According to DFT (r2SCAN), CaMgPt2Ga (I-4m2) has a nearest neighbours (Mg–Pt) of 2.60 Å, a nearest neighbours (Pt–Ga) of 2.60 Å and a nearest neighbours (Ca–Pt) of 3.17 Å. According to DFT (r2SCAN), VCr6Mn2 (C2/m) has a nearest neighbours (Cr–Cr) of 2.45 Å, a nearest neighbours (Cr–Mn) of 2.55 Å and a nearest neighbours (V–Mn) of 2.57 Å. According to r2SCAN+rVV10, Ni₂NbS₃ (P2₁/m) has a nearest neighbours (Ni–S) of 2.21 Å and a nearest neighbours (Nb–S) of 2.35 Å. According to DFT (r2SCAN), Sc2Pd9Sn (P4/mmm) has a nearest neighbours (Sc–Pd) of 2.80 Å, a nearest neighbours (Pd–Pd) of 2.81 Å and a nearest neighbours (Pd–Sn) of 2.82 Å.